DFT results

formula	space group	system	theory	result
RuCoPdNi	Pmmm, #47	biaxially strained by -1.5% in the (001) plane	PBE	unit cell dimension a 3.484 Å; lattice constant b 3.718 Å; c 3.944 Å; ρ_calc 10.57 g/cc; average nearest-neighbor distance ⟨dNN⟩ 2.548 Å; shortest Ni–X distance (X in the first shell) 2.548 Å
MoSe2	-	two-dimensional crystal, fixed MoS2 cell	LDA	computed minimum direct energy gap 1.897 eV